First-principles data

Calculations on gaseous SbH2F⁺ (doublet, rearranged, cation of: fluorodihydridoantimony) with ωB97X-D3(BJ) yield a shortest antimony–hydrogen distance of 2.312 angstrom and a Sb–F distance of 1.857 angstrom.

With ωB97X-D3(BJ), we obtain for gaseous SbH2Ph⁻ (doublet, anion of: dihydrido(phenyl)antimony) (remark: the ion is at best metastable) a shortest central atom–ligand distance d(Sb–H) of 1.730 angstrom, a maximum Sb–H distance (central atom to ligand) of 1.837 angstrom, a Sb–C distance (center to ligand) of 2.289 angstrom, a minimum C-Sb-H angle of 83 °, a largest carbon–antimony–hydrogen bond angle of 133 ° and a bond angle ∠(H–Sb–H) of 84 °.

Calculations on gaseous SbH2(NH2) (name: amidodihydridoantimony) with ωB97X-D3(BJ) yield a shortest central atom–ligand distance d(Sb–H) of 1.702 angstrom, a maximum Sb–H distance (central atom to ligand) of 1.714 angstrom, a Sb–N distance of 2.027 angstrom, a bond angle ∠(H–Sb–H) of 91 °, a minimum H-Sb-N angle of 94 ° and a largest hydrogen–antimony–nitrogen bond angle of 99 °.